When triclinic potassium gold uranium iodide KAu2UI8 (space group P-1, no. 2) is calculated with r²SCAN+rVV10, the formation energy is -0.70 eV/atom.
When monoclinic thallium cobalt zirconium sulfide TlCoZrS3 (space group P21/m, no. 11) is calculated with r2SCAN, the formation energy is -1.14 eV/atom.
We ran r2SCAN on hexagonal Ba2Au6Sn3 intermetallic (space group P-62m, no. 189) and found that its formation energy is -0.52 eV/atom.
We ran r2SCAN on CaYPd2Si4 (space group Amm2) and found that its formation energy is -0.75 eV/atom.